Computed values

URh6In [P4/mmm]; r2SCAN; plasma frequency ωp 4.31 eV; rms Fermi velocity ⟨v_F²⟩^(1/2) 4.04 ×10⁵ m/s; product of electrical resistivity ρ and carrier mean free path λ 11.2 ×10⁻¹⁶ Ω m²; lowest plasma frequency ωp 4.18 eV; maximum plasma frequency 4.37 eV; ρλ along the most favorable axis 11.0 ×10⁻¹⁶ Ω m²
Nb4MnRu3 intermetallic [P4/mmm]; r2SCAN; plasma frequency ωp 4.58 eV; rms Fermi velocity ⟨v_F²⟩^(1/2) 4.16 ×10⁵ m/s; product of electrical resistivity ρ and carrier mean free path λ 11.1 ×10⁻¹⁶ Ω m²; lowest plasma frequency ωp 2.97 eV; maximum plasma frequency 5.20 eV; ρλ along the most favorable axis 8.64 ×10⁻¹⁶ Ω m²